{"formula": "the gas-phase reaction B2H6 → 2 BH3", "xc": "CCSD(T)//PBE0-D3(BJ)", "remark": "not checked against measurements", "ΔH_diss(298 K) [kJ mol⁻¹]": 160.9}
{"formula": "gas-phase reaction Ta2Cl10 → 2 TaCl5", "xc": "r²SCAN+rVV10//PBE0-D3(BJ)", "remark": "not checked against measurements", "dissociation enthalpy ΔH_diss at 298 K [kJ mol⁻¹]": 57.0}
{"formula": "gas-phase reaction Ru2O2F8 → 2 RuOF4", "xc": "PBE0-D3(BJ)", "remark": "not checked against measurements", "dissociation enthalpy ΔH_diss at 298 K [kJ mol⁻¹]": 14.5, "reaction entropy at 298 K and 1 bar [J/(mol K)]": 135}
{"formula": "gas-phase reaction [Ti(NMe2)4]2 → 2 Ti(NMe2)4", "xc": "ωB97M(2)//PBE0-D3(BJ)", "remark": "not checked against measurements; the dimer is a loose pair", "ΔH_diss(298 K) [kJ mol⁻¹]": 24.2}
{"formula": "gas-phase reaction [SrBr2]2 → 2 SrBr2", "xc": "r²SCAN-D4//PBE0-D3(BJ)", "remark": "not checked against measurements", "ΔH_diss(298 K) [kJ mol⁻¹]": 220.7}
{"formula": "the gas-phase reaction [GaHCl2]2 → 2 GaHCl2", "xc": "ωB97M-V//PBE0-D3(BJ)", "remark": "not checked against measurements", "ΔH_diss(298 K) [kJ mol⁻¹]": 97.1, "free energy change ΔG for the reaction at 298 K, 1 bar [kJ mol⁻¹]": 47, "free energy change ΔG for the reaction at 500 K, 1 bar [kJ mol⁻¹]": 11, "free energy change ΔG for the reaction at 700 K, 1 bar [kJ mol⁻¹]": -24}
{"formula": "gas-phase reaction [Sc(iPr)3]2 → 2 Sc(iPr)3", "xc": "ωB97M(2)//PBE0-D3(BJ)", "remark": "not checked against measurements", "ΔH_diss(298 K) [kJ mol⁻¹]": 200.4}
{"formula": "gas-phase reaction [Cd(OEt)2]2 → 2 Cd(OEt)2", "xc": "PBE0-D3(BJ)", "remark": "not checked against measurements", "ΔH_diss(298 K) [kJ mol⁻¹]": 144.7, "reaction entropy at 298 K and 1 bar [J/(mol K)]": 169}